Calculated properties

HSE06 gives TiSi$_2$O$_6$ in C222, orthorhombic a computed band gap of 5.85 eV.

PBE predicts that GaAl$_2$ in Immm, orthorhombic has a computed band gap of 0.00 eV.

PBE gives sodium oxide (Na$_2$O) in Pn$\bar{3}$m, cubic a computed band gap of 0.72 eV.

HSE06@PBE gives SiGe$_3$O$_8$ in Immm, orthorhombic (-3% (001) biaxial strain, out-of-plane dimension fixed) a computed band gap of 4.71 eV.

vdW-DF gives InGa$_5$As$_6$ in P3m1, trigonal a computed band gap of 0.00 eV.

WC gives V$_2$CO in R$\bar{3}$m, rhombohedral a computed band gap of 0.00 eV.

HSEsol predicts that Y3Sc4N7 in R-3m (R-3m order with 14% unlike pairs) has a computed band gap of 0.81 eV.

PBE0@PBE gives a two-dimensional (2D) nanosheet of BiSbSe$_3$ (biaxial strain ε$_∥$ = +1.5%) a computed band gap of 1.61 eV.

HSE06@PBE predicts that Ba$_2$SrPbHf$_4$O$_{12}$ in I4/mmm, tetragonal (-2.4% strain along the [100] axis, no transverse cell relaxation) has a computed band gap of 5.42 eV.

HSE06@PBE predicts that GaAl2As3 in P3m1 (+2% biaxial strain in the (11-20) plane) has a computed band gap of 1.54 eV.

rSCAN gives ScCuSTe in Pmm2, orthorhombic a computed band gap of 0.00 eV.

PBEsol gives TiHfSi in P6$_3$/mmc, hexagonal ((0001) biaxial strain, ε = -1.2%) a computed band gap of 0.00 eV.

HSE06 gives SrMgFeH$_6$ in F$\bar{4}$3m, cubic (lattice fixed to that of CaMgFeH$_6$) a computed band gap of 4.06 eV.

SCAN predicts that SnSi3 in P21/m (on the lattice of GeSi3) has a computed band gap of 0.00 eV.

PBE gives Fe$_4$Ni in C2/m, monoclinic a computed band gap of 0.00 eV.

r2SCAN predicts that nickel bromide (NiBr$_2$) in P4$_2$/mnm, tetragonal (remark: doubtful: a missing or small moment may come from starting with too little spin, or none) has a computed band gap of 0.00 eV. In the lab, NiBr2 (phase not stated) shows a band gap of 3.5 eV (charge-transfer gap).

AM05 predicts that TiPN3 in Amm2 has a computed band gap of 0.54 eV.

r2SCAN gives GeSc4Te7 in P-3m1 a computed band gap of 0.61 eV.

PBE0 gives In$_3$GaP$_2$As$_2$ in P3m1, trigonal a computed band gap of 1.32 eV.

PBEsol predicts that CoPtNiAl in Pmmm, orthorhombic has a computed band gap of 0.00 eV.

PBEsol gives FeCoPtNi in Pmmm a computed band gap of 0.00 eV.

PBE predicts that NiFe in C2/m, monoclinic (uniaxial strain ε = -3% along [010]) has a computed band gap of 0.00 eV.

rev-vdW-DF2 gives PbSi$_4$C$_4$Sn in P3m1, trigonal ((0001) biaxial strain, ε = +1.6%) a computed band gap of 0.00 eV.

HSE06@PBE gives MgZnO$_2$ in R$\bar{3}$m, rhombohedral a computed band gap of 4.48 eV. As measured, Mg0.5Zn0.5O (alloy) has a band gap of 4.5 eV (film).